Simulation summary

crystal, space group, theory, result, measured
Ga2Hf5N3, "R-3m, #166", r2SCAN, ρ_calc 12.22 g/cm3; energy relative to competing phases 49 meV/atom; cohesive energy 6.53 eV atom⁻¹; DOS(EF) 0.30 per eV per atom, -
GeIBr, "Pnma, #62", r2SCAN, ρ_calc 4.48 g/cm3; energy relative to competing phases 34 meV/atom; cohesive energy 2.57 eV atom⁻¹, -
Na3VSe4, I-43m, r2SCAN, ρ_calc 3.66 g/cm3; cohesive energy 3.33 eV atom⁻¹, -
Y2ThSbO4, "P4/mmm, #123", r²SCAN+rVV10, ρ_calc 6.99 g/cm3; energy relative to competing phases 21 meV/atom; cohesive energy 7.11 eV atom⁻¹; DOS(EF) 0.08 per eV per atom, -
AcBO3, "Pnma, #62", r2SCAN, ρ_calc 7.01 g/cm3; energy relative to competing phases -145 meV/atom; cohesive energy 7.01 eV atom⁻¹, -
UB2C, "R-3m, #166", r2SCAN, ρ_calc 9.98 g/cm3; energy relative to competing phases 1 meV/atom; cohesive energy 6.86 eV atom⁻¹; DOS(EF) 0.27 per eV per atom, -
CaSiS3, "Cmce, #64", r²SCAN+rVV10, ρ_calc 2.34 g/cm3; cohesive energy 4.69 eV atom⁻¹, -
Y2CuSi3, "P6/mmm, #191", r2SCAN, ρ_calc 4.82 g/cm3; energy relative to competing phases 12 meV/atom; cohesive energy 5.14 eV atom⁻¹; DOS(EF) 0.31 per eV per atom, -
Pd4CuInSi, "P4/mmm, #123", r2SCAN, ρ_calc 9.83 g/cm3; energy relative to competing phases 11 meV/atom; cohesive energy 4.44 eV atom⁻¹; DOS(EF) 0.20 per eV per atom, -
ZrV2H3, "R-3m, #166", r2SCAN, ρ_calc 5.66 g/cm3; cohesive energy 4.03 eV atom⁻¹; DOS(EF) 0.323 per eV per atom, -
Sn2BrF3, "P-3m1, #164", r²SCAN+rVV10, ρ_calc 4.88 g/cm3; cohesive energy 3.88 eV atom⁻¹, -
La4H11, "I4/mmm, #139", r²SCAN+rVV10, ρ_calc 5.43 g/cm3; energy relative to competing phases 4 meV/atom; cohesive energy 3.56 eV atom⁻¹; DOS(EF) 0.23 per eV per atom, -
AlB2-type LuB2, P6/mmm, r2SCAN, ρ_calc 9.79 g/cm3; energy relative to competing phases -170 meV/atom; cohesive energy 6.34 eV atom⁻¹; DOS(EF) 0.26 per eV per atom, "density = 9.76 g/cm³ (AlB2 type, calculated from lattice constants)"
Mn2F5, "P-1, #2", r²SCAN+U, ρ_calc 3.65 g/cm3; energy relative to competing phases -5 meV/atom, "Mn2F5 (phase not stated): density = 3.86 g/cm³ (powder, directly measured, not X-ray)"
Lu2NiPd, "Pmma, #51", PBEsol, ρ_calc 11.66 g/cm3; DOS(EF) 0.57 per eV per atom, -
UScB4, "P6/mmm, #191", r2SCAN, ρ_calc 8.52 g/cm3; energy relative to competing phases 2 meV/atom; cohesive energy 6.46 eV atom⁻¹; DOS(EF) 0.48 per eV per atom, -